Computed values

With DFT (r2SCAN), we obtain for SrTiO2(TeO3) (P21, no. 4) a calculated E_g^dir of 3.18 eV.